Within r2SCAN meta-GGA, Ca3Ga3Si (space group C2/m) is found to have an interband imaginary permittivity ε″ at 3 eV of 15 and an interband imaginary permittivity ε″ at 5 eV of 5.8.
Within r2SCAN meta-GGA, Rh3Cu (space group C2/m) is found to have an interband imaginary permittivity ε″ at 0.5 eV of 180, an interband imaginary permittivity ε″ at 0.75 eV of 135, an interband imaginary permittivity ε″ at 1 eV of 105, an interband imaginary permittivity ε″ at 1.25 eV of 74, an interband imaginary permittivity ε″ at 1.5 eV of 49 and an interband imaginary permittivity ε″ at 2 eV of 28.
Within r2SCAN meta-GGA, Pt3AgGa2 (space group P4/mmm) is found to have an interband imaginary permittivity ε″ at 0.5 eV of 22, an interband imaginary permittivity ε″ at 0.75 eV of 21, an interband imaginary permittivity ε″ at 1 eV of 23, an interband imaginary permittivity ε″ at 1.25 eV of 21, an interband imaginary permittivity ε″ at 1.5 eV of 17 and an interband imaginary permittivity ε″ at 2 eV of 13.
Sc3Hf5P8 (space group R-3m) was studied in r2SCAN meta-GGA, where its interband imaginary permittivity ε″ at 3 eV equals 10 and its interband imaginary permittivity ε″ at 5 eV equals 9.9.
Within r2SCAN meta-GGA, YPtCuGa2 (space group P4/nmm) is found to have an interband imaginary permittivity ε″ at 0.5 eV of 71, an interband imaginary permittivity ε″ at 0.75 eV of 50, an interband imaginary permittivity ε″ at 1 eV of 35, an interband imaginary permittivity ε″ at 1.25 eV of 21, an interband imaginary permittivity ε″ at 1.5 eV of 16 and an interband imaginary permittivity ε″ at 2 eV of 12.
Within r2SCAN meta-GGA, MgNb5Ru6 (space group Immm) is found to have an interband imaginary permittivity ε″ at 0.5 eV of 88, an interband imaginary permittivity ε″ at 0.75 eV of 76, an interband imaginary permittivity ε″ at 1 eV of 42, an interband imaginary permittivity ε″ at 1.25 eV of 31, an interband imaginary permittivity ε″ at 1.5 eV of 31 and an interband imaginary permittivity ε″ at 2 eV of 34.
Cu2Au2Zn7 (space group C2/m) was studied in r2SCAN meta-GGA, where its interband imaginary permittivity ε″ at 0.5 eV equals 58, its interband imaginary permittivity ε″ at 0.75 eV equals 43, its interband imaginary permittivity ε″ at 1 eV equals 34, its interband imaginary permittivity ε″ at 1.25 eV equals 29, its interband imaginary permittivity ε″ at 1.5 eV equals 27 and its interband imaginary permittivity ε″ at 2 eV equals 25.
Ti2PdSi2 (space group P4/mbm) was studied in r2SCAN meta-GGA, where its interband imaginary permittivity ε″ at 0.5 eV equals 55, its interband imaginary permittivity ε″ at 0.75 eV equals 39, its interband imaginary permittivity ε″ at 1 eV equals 44, its interband imaginary permittivity ε″ at 1.25 eV equals 28, its interband imaginary permittivity ε″ at 1.5 eV equals 24 and its interband imaginary permittivity ε″ at 2 eV equals 19.
Within r2SCAN meta-GGA, PrPt3B (space group P4mm) is found to have an interband imaginary permittivity ε″ at 0.5 eV of 8.2, an interband imaginary permittivity ε″ at 0.75 eV of 18, an interband imaginary permittivity ε″ at 1 eV of 36, an interband imaginary permittivity ε″ at 1.25 eV of 39, an interband imaginary permittivity ε″ at 1.5 eV of 36 and an interband imaginary permittivity ε″ at 2 eV of 35.
Ag5ZnSb (space group P4/mmm) was studied in r2SCAN meta-GGA, where its interband imaginary permittivity ε″ at 3 eV equals 6.0 and its interband imaginary permittivity ε″ at 5 eV equals 4.4.
Within r2SCAN meta-GGA, MgAg2Ga (space group P4/mmm) is found to have an interband imaginary permittivity ε″ at 0.5 eV of 51, an interband imaginary permittivity ε″ at 0.75 eV of 42, an interband imaginary permittivity ε″ at 1 eV of 38, an interband imaginary permittivity ε″ at 1.25 eV of 21, an interband imaginary permittivity ε″ at 1.5 eV of 14 and an interband imaginary permittivity ε″ at 2 eV of 8.7.
SiB6 (space group R-3m) was studied in r2SCAN meta-GGA, where its interband imaginary permittivity ε″ at 0.5 eV equals 20, its interband imaginary permittivity ε″ at 0.75 eV equals 11, its interband imaginary permittivity ε″ at 1 eV equals 11, its interband imaginary permittivity ε″ at 1.25 eV equals 11, its interband imaginary permittivity ε″ at 1.5 eV equals 7.3 and its interband imaginary permittivity ε″ at 2 eV equals 5.3.
Within r2SCAN meta-GGA, Sc3Hf4 (space group P63/m) is found to have an interband imaginary permittivity ε″ at 0.5 eV of 51, an interband imaginary permittivity ε″ at 0.75 eV of 41, an interband imaginary permittivity ε″ at 1 eV of 33, an interband imaginary permittivity ε″ at 1.25 eV of 26, an interband imaginary permittivity ε″ at 1.5 eV of 22 and an interband imaginary permittivity ε″ at 2 eV of 21.
Within r2SCAN meta-GGA, SrAg2GaAl (space group Imm2) is found to have an interband imaginary permittivity ε″ at 3 eV of 6.7 and an interband imaginary permittivity ε″ at 5 eV of 4.4.
Within r2SCAN meta-GGA, Y3AuAl3Sn2 (space group P-62m) is found to have an interband imaginary permittivity ε″ at 0.5 eV of 37, an interband imaginary permittivity ε″ at 0.75 eV of 15, an interband imaginary permittivity ε″ at 1 eV of 20, an interband imaginary permittivity ε″ at 1.25 eV of 33, an interband imaginary permittivity ε″ at 1.5 eV of 31 and an interband imaginary permittivity ε″ at 2 eV of 22.
Ag2Ga3 (space group P-3m1) was studied in r2SCAN meta-GGA, where its interband imaginary permittivity ε″ at 0.5 eV equals 86, its interband imaginary permittivity ε″ at 0.75 eV equals 69, its interband imaginary permittivity ε″ at 1 eV equals 36, its interband imaginary permittivity ε″ at 1.25 eV equals 23, its interband imaginary permittivity ε″ at 1.5 eV equals 20 and its interband imaginary permittivity ε″ at 2 eV equals 19.
Ba4HfNb9O18 (space group P4/mmm) was studied in r2SCAN meta-GGA, where its interband imaginary permittivity ε″ at 0.5 eV equals 3.8, its interband imaginary permittivity ε″ at 0.75 eV equals 4.3, its interband imaginary permittivity ε″ at 1 eV equals 10, its interband imaginary permittivity ε″ at 1.25 eV equals 7.6, its interband imaginary permittivity ε″ at 1.5 eV equals 9.1 and its interband imaginary permittivity ε″ at 2 eV equals 8.6.
MgIr8 (space group I4/mmm) was studied in r2SCAN meta-GGA, where its interband imaginary permittivity ε″ at 0.5 eV equals 242, its interband imaginary permittivity ε″ at 0.75 eV equals 156, its interband imaginary permittivity ε″ at 1 eV equals 79, its interband imaginary permittivity ε″ at 1.25 eV equals 59, its interband imaginary permittivity ε″ at 1.5 eV equals 47 and its interband imaginary permittivity ε″ at 2 eV equals 36.
Within r2SCAN meta-GGA, IrZn4 (space group C2/c) is found to have an interband imaginary permittivity ε″ at 3 eV of 14 and an interband imaginary permittivity ε″ at 5 eV of 9.3.
Au10Al2Bi (space group Fmmm) was studied in r2SCAN meta-GGA, where its interband imaginary permittivity ε″ at 0.5 eV equals 109, its interband imaginary permittivity ε″ at 0.75 eV equals 77, its interband imaginary permittivity ε″ at 1 eV equals 55, its interband imaginary permittivity ε″ at 1.25 eV equals 41, its interband imaginary permittivity ε″ at 1.5 eV equals 30 and its interband imaginary permittivity ε″ at 2 eV equals 17.
HfZr3C2S2 (space group P3m1) was studied in r2SCAN meta-GGA, where its interband imaginary permittivity ε″ at 3 eV equals 8.6 and its interband imaginary permittivity ε″ at 5 eV equals 8.5.
Within r2SCAN meta-GGA, Li2RhIn (space group F-43m) is found to have an interband imaginary permittivity ε″ at 3 eV of 7.0 and an interband imaginary permittivity ε″ at 5 eV of 1.7.
SrCa2Al9 (space group R-3m) was studied in r2SCAN meta-GGA, where its interband imaginary permittivity ε″ at 3 eV equals 15 and its interband imaginary permittivity ε″ at 5 eV equals 3.5.
Within r2SCAN+rVV10, Ta2MoSe6 (space group C2/m) is found to have an interband imaginary permittivity ε″ at 0.5 eV of 25, an interband imaginary permittivity ε″ at 0.75 eV of 10, an interband imaginary permittivity ε″ at 1 eV of 8.5, an interband imaginary permittivity ε″ at 1.25 eV of 5.3, an interband imaginary permittivity ε″ at 1.5 eV of 5.6 and an interband imaginary permittivity ε″ at 2 eV of 7.9.